Simulation summary

Within B3LYP-D4/C-PCM, the first intermediate in the aqueous cleavage of the Si-F bond of Si(OSiH3)3-F (a cluster model of fluorinated SiO2) by water (helped by NH3) (3 further explicit waters, etchant at 1 mol/L, associative path; at this point: adduct) is found to have a Si-F bond distance (bond to the leaving group) of 1.725 Å.
the second transition state in the aqueous cleavage of the Si-F bond of Si(OH)3-F by water (helped by NH3) (3 further explicit waters, etchant at 1 mol/L, associative path; at this point: H transfer) was studied in B3LYP-D4/C-PCM, where its Si-F bond distance (bond to the leaving group) equals 1.702 Å and its imaginary frequency magnitude equals 164 cm^-1.